Task: estimate the r2SCAN result for CsCl-type MgPd (space group No. 221).
Answer: density 6.91 g/cm³, cohesive energy 3.62 eV/atom and states at Fermi level 0.399 per eV per atom

Task: estimate the r2SCAN result for orthorhombic Li2GeWO6 (space group No. 34).
Answer: energy of formation -2.18 eV per atom